Computed values

clean Ru(0001), reaction MoO2Cl2 → MoO2Cl* + Cl* at a full inhibitor layer of trimethoxy(propyl)silane (bound by Si(nPr)(OMe)3 → SiC6H15O3* + ½ H2; 1.9 per nm²), surface cell area 1.57 nm², p = 10 Pa by transition-state theory on r2SCAN+rVV10 (remark: not checked against measurements; from a constrained structure, not a true saddle; the adsorbed precursor is ionized, so this holds only at about one per cell; the inhibitors move aside, over an unknown barrier; the rate leaves out the wait in a deeper state, so may be far too fast; the top may be a constrained point on the way into the layer; with estimated vibrations) -> log10(r_net / s⁻¹) per site at 250 °C, competing reactions neglected 3.7, log10(r_net / s⁻¹) per site at 400 °C, competing reactions neglected 2.8, log10(r_net / s⁻¹) per site at 550 °C, competing reactions neglected 2.3